DFT-PBEsol predicts that ordered SrSe0.5S0.5 (P4/mmm, #123) has a directionally averaged lattice thermal conductivity κL at room temperature of 8.127 W/mK, a lattice contribution to the thermal conductivity normal to the c axis at room temperature of 8.307 W/mK, a phonon thermal conductivity along the c-axis at room temperature of 7.769 W/mK and a directionally averaged lattice thermal conductivity at room temperature without isotope scattering of 8.294 W/mK.